Calculations on Re incorporated on the Ti sublattice (ReTi) in tetragonal perovskite PbTiO3 with DFT (r2SCAN) (remark: the spin is unsure) yield a local moment on the Re atom (charge 0, in its PAW sphere) of 2.21 μB.